DFT results

- 4H-SiC (P6₃mc, no. 186), As_Si-Hᵢ pair, on the quasi-cubic site of Si, net spin 0 μB at charge +2 and 1 μB at charge +1, in a metastable form at charge +2: r2SCAN meta-GGA (remark: one charge is never the lowest (negative U); the pair isn't bound at some charges; from an extrapolated curve; such values missed their lab check) relaxation energy (charge +1, from the geometry of charge +2) 2.50 eV
- cubic Y₂O₃ (Ia-3, no. 206), Ge_Y center, on the Y site with 6 O neighbours at a mean 2.28 Å, net spin 1 μB at charge -2 and 0 μB at charge -3: HISS (remark: such values missed their lab check) relaxation energy (charge -2, from the geometry of charge -3) 0.98 eV, Huang Rhys factor (charge -2, from the geometry of charge -3) 23, effective phonon energy (charge -2, along the -2/-3 configuration coordinate) 36 meV, relaxation energy (charge -3, from the geometry of charge -2) 0.95 eV, Huang Rhys factor (charge -3, from the geometry of charge -2) 23, effective phonon energy (charge -3, along the -2/-3 configuration coordinate) 35 meV
- wurtzite GaN (P6₃mc, no. 186), B_Ga-Li_Ga pair, net spin 0 μB at charge 0 and 1 μB at charge -1: r2SCAN meta-GGA (remark: the same atoms are lower as another defect; the spin is unsure; one charge would lose its carrier to a band; from an extrapolated curve; such values missed their lab check) relaxation energy (charge 0, from the geometry of charge -1) 0.33 eV, relaxation energy (charge -1, from the geometry of charge 0) 3.16 eV
- monoclinic HfO₂ (P2₁/c, no. 14), Mg_Hf-Ti_Hf pair, net spin 0 μB at charge -2 and 1 μB at charge -3: HSE06 hybrid DFT (remark: the pair isn't bound at some charges; such values missed their lab check) relaxation energy (charge -2, from the geometry of charge -3) 1.05 eV, Huang Rhys factor (charge -2, from the geometry of charge -3) 18, effective phonon energy (charge -2, along the -2/-3 configuration coordinate) 52 meV, relaxation energy (charge -3, from the geometry of charge -2) 1.08 eV, Huang Rhys factor (charge -3, from the geometry of charge -2) 19, effective phonon energy (charge -3, along the -2/-3 configuration coordinate) 50 meV
- A-La₂O₃, Cu_La center, net spin 1 μB at charge -1 and 0 μB at charge -2: HISS (remark: it has rearranged away from the named sites; such values missed their lab check) relaxation energy (charge -1, from the geometry of charge -2) 1.75 eV, relaxation energy (charge -2, from the geometry of charge -1) 2.25 eV
- alpha-Al₂O₃, Wᵢ center, net spin 0 μB at charge 0 and 1 μB at charge -1: HISS (remark: a lower electronic state was found; one charge is never the lowest (negative U); such values missed their lab check) relaxation energy (charge 0, from the geometry of charge -1) 3.19 eV
- wurtzite AlN, Be_Al-Hᵢ pair, net spin 1 μB at charge -1 and 0 μB at charge -2: r2SCAN meta-GGA (remark: one charge is never the lowest (negative U); the pair isn't bound at some charges; such values missed their lab check) relaxation energy (charge -1, from the geometry of charge -2) 1.11 eV, Huang Rhys factor (charge -1, from the geometry of charge -2) 16, effective phonon energy (charge -1, along the -1/-2 configuration coordinate) 62 meV, relaxation energy (charge -2, from the geometry of charge -1) 1.50 eV, Huang Rhys factor (charge -2, from the geometry of charge -1) 19, effective phonon energy (charge -2, along the -1/-2 configuration coordinate) 76 meV
- bixbyite In₂O₃ (Ia-3, no. 206), Se_O center, net spin 1 μB at charge +3 and 0 μB at charge +2, in a metastable form at charge +3: HISS (remark: it has rearranged away from the named sites; one charge is never the lowest (negative U); such values missed their lab check) relaxation energy (charge +3, from the geometry of charge +2) 0.79 eV, Huang Rhys factor (charge +3, from the geometry of charge +2) 27, effective phonon energy (charge +3, along the +3/+2 configuration coordinate) 24 meV, relaxation energy (charge +2, from the geometry of charge +3) 0.96 eV, Huang Rhys factor (charge +2, from the geometry of charge +3) 30, effective phonon energy (charge +2, along the +3/+2 configuration coordinate) 27 meV
- monoclinic ZrO₂, Tc_Zr center, net spin 2 μB at charge -3 and 1 μB at charge -4, in a metastable form at charge -3: r2SCAN meta-GGA (remark: one charge is never the lowest (negative U); such values missed their lab check) relaxation energy (charge -3, from the geometry of charge -4) 1.36 eV
- beta-Ga2O3 (C2/m), N on O's site next to a vacancy of Ga, on the Ga site with 4 O neighbours at a mean 1.84 Å and the O site with 3 Ga neighbours at a mean 1.91 Å, net spin 1 μB at charge +3 and 0 μB at charge +2, in a metastable form at charge +2: DD-r2SCAN (remark: one charge is never the lowest (negative U); the same atoms are lower as another defect; it has rearranged away from the named sites; such values missed their lab check) relaxation energy (charge +3, from the geometry of charge +2) 1.98 eV, Huang Rhys factor (charge +3, from the geometry of charge +2) 45, effective phonon energy (charge +3, along the +3/+2 configuration coordinate) 41 meV, relaxation energy (charge +2, from the geometry of charge +3) 2.14 eV, Huang Rhys factor (charge +2, from the geometry of charge +3) 42, effective phonon energy (charge +2, along the +3/+2 configuration coordinate) 48 meV
- α-quartz SiO2 (P3221), N on O's site next to interstitial Li, net spin 1 μB at charge +1 and 0 μB at charge 0: HSE06 hybrid DFT (remark: such values missed their lab check) relaxation energy (charge +1, from the geometry of charge 0) 1.32 eV, Huang Rhys factor (charge +1, from the geometry of charge 0) 24, effective phonon energy (charge +1, along the +1/0 configuration coordinate) 47 meV, relaxation energy (charge 0, from the geometry of charge +1) 1.39 eV, Huang Rhys factor (charge 0, from the geometry of charge +1) 23, effective phonon energy (charge 0, along the +1/0 configuration coordinate) 52 meV
- C (Fd-3m), Ag on C's site, net spin 3 μB at charge 0 and 2 μB at charge -1: r2SCAN meta-GGA (remark: the spin is unsure; such values missed their lab check) relaxation energy (charge 0, from the geometry of charge -1) 0.14 eV, Huang Rhys factor (charge 0, from the geometry of charge -1) 3.7, effective phonon energy (charge 0, along the 0/-1 configuration coordinate) 37 meV, relaxation energy (charge -1, from the geometry of charge 0) 0.09 eV, Huang Rhys factor (charge -1, from the geometry of charge 0) 2.6, effective phonon energy (charge -1, along the 0/-1 configuration coordinate) 35 meV
- alpha-quartz GeO₂, S_O center, net spin 0 μB at charge +2 and 1 μB at charge +1, in a metastable form at charge +1: HISS (remark: it has rearranged away from the named sites; the same atoms are lower as another defect; such values missed their lab check) relaxation energy (charge +2, from the geometry of charge +1) 1.91 eV, Huang Rhys factor (charge +2, from the geometry of charge +1) 97, effective phonon energy (charge +2, along the +2/+1 configuration coordinate) 17 meV, relaxation energy (charge +1, from the geometry of charge +2) 1.93 eV, Huang Rhys factor (charge +1, from the geometry of charge +2) 120, effective phonon energy (charge +1, along the +2/+1 configuration coordinate) 14 meV
- wurtzite ZnO, Sn_Zn center, net spin 0 μB at charge +2 and 1 μB at charge +1: HSE06 hybrid DFT (remark: from an extrapolated curve; such values missed their lab check) relaxation energy (charge +1, from the geometry of charge +2) 0.36 eV, Huang Rhys factor (charge +1, from the geometry of charge +2) 8.4
- ZrHfO₄ (Pc, no. 7), C_O center, on the O site with 2 Hf + 2 Zr neighbours at a mean 2.19 Å, net spin 0 μB at charge +2 and 1 μB at charge +1, in a metastable form at charge +1: HSE06 hybrid DFT (remark: it has rearranged away from the named sites; one charge is never the lowest (negative U); such values missed their lab check) relaxation energy (charge +2, from the geometry of charge +1) 1.09 eV, Huang Rhys factor (charge +2, from the geometry of charge +1) 36, effective phonon energy (charge +2, along the +2/+1 configuration coordinate) 25 meV, relaxation energy (charge +1, from the geometry of charge +2) 1.00 eV, Huang Rhys factor (charge +1, from the geometry of charge +2) 31, effective phonon energy (charge +1, along the +2/+1 configuration coordinate) 26 meV
- zinc-blende GaP (F-43m), vanadium (V, which isn't a vacancy) on Ga's site, net spin 2 μB at charge 0 and 3 μB at charge -1: HISS (remark: such values missed their lab check) relaxation energy (charge 0, from the geometry of charge -1) 0.22 eV, Huang Rhys factor (charge 0, from the geometry of charge -1) 9.5, effective phonon energy (charge 0, along the 0/-1 configuration coordinate) 21 meV, relaxation energy (charge -1, from the geometry of charge 0) 0.21 eV, Huang Rhys factor (charge -1, from the geometry of charge 0) 9.3, effective phonon energy (charge -1, along the 0/-1 configuration coordinate) 21 meV
- Si-I, Al_Si-Al_Si pair, net spin 1 μB at charge -1 and 0 μB at charge -2: r2SCAN meta-GGA (remark: the pair isn't bound at some charges; one charge would lose its carrier to a band; such values missed their lab check) relaxation energy (charge -1, from the geometry of charge -2) 0.16 eV, Huang Rhys factor (charge -1, from the geometry of charge -2) 5.6, effective phonon energy (charge -1, along the -1/-2 configuration coordinate) 28 meV, relaxation energy (charge -2, from the geometry of charge -1) 0.17 eV, Huang Rhys factor (charge -2, from the geometry of charge -1) 5.3, effective phonon energy (charge -2, along the -1/-2 configuration coordinate) 32 meV
- beta-Si₃N₄ (P6₃/m, no. 176), Ge_Si-Hf_Si pair, net spin 0 μB at charge 0 and 1 μB at charge -1: HISS (remark: one charge is never the lowest (negative U); the pair isn't bound at some charges; such values missed their lab check) relaxation energy (charge 0, from the geometry of charge -1) 1.14 eV, Huang Rhys factor (charge 0, from the geometry of charge -1) 27, effective phonon energy (charge 0, along the 0/-1 configuration coordinate) 37 meV, relaxation energy (charge -1, from the geometry of charge 0) 0.92 eV, Huang Rhys factor (charge -1, from the geometry of charge 0) 22, effective phonon energy (charge -1, along the 0/-1 configuration coordinate) 34 meV
- ZnGaInO₄ (P2/m, no. 10), Ga_Zn-V_In pair, with its cations ordered, on the In site with 6 O neighbours at a mean 2.19 Å, net spin 2 μB at charge 0 and 1 μB at charge -1: HSE06 hybrid DFT (remark: one charge is never the lowest (negative U); the same atoms are lower as another defect; from an extrapolated curve; such values missed their lab check) relaxation energy (charge 0, from the geometry of charge -1) 1.11 eV, Huang Rhys factor (charge 0, from the geometry of charge -1) 37
- zinc-blende InP, Cr_In center, net spin 2 μB at charge +1 and 3 μB at charge 0: HISS (remark: may be a broken-symmetry spin state; such values missed their lab check) relaxation energy (charge +1, from the geometry of charge 0) 0.17 eV, Huang Rhys factor (charge +1, from the geometry of charge 0) 10, effective phonon energy (charge +1, along the +1/0 configuration coordinate) 15 meV, relaxation energy (charge 0, from the geometry of charge +1) 0.19 eV, Huang Rhys factor (charge 0, from the geometry of charge +1) 11, effective phonon energy (charge 0, along the +1/0 configuration coordinate) 16 meV
- MgO (Fm-3m), Hf on Mg's site, net spin 0 μB at charge +2 and 1 μB at charge +1: r2SCAN meta-GGA (remark: such values missed their lab check) relaxation energy (charge +2, from the geometry of charge +1) 1.28 eV, Huang Rhys factor (charge +2, from the geometry of charge +1) 16, effective phonon energy (charge +2, along the +2/+1 configuration coordinate) 78 meV, effective phonon energy (charge +1, along the +2/+1 configuration coordinate) 75 meV, emission width at 0 K (hole capture at charge +1) 0.74 eV
- zinc-blende ZnS (F-43m, no. 216), V_S center, net spin 1 μB at charge +1 and 0 μB at charge 0: HSE06 hybrid DFT (remark: one charge is never the lowest (negative U); such values missed their lab check) relaxation energy (charge +1, from the geometry of charge 0) 1.25 eV, relaxation energy (charge 0, from the geometry of charge +1) 1.27 eV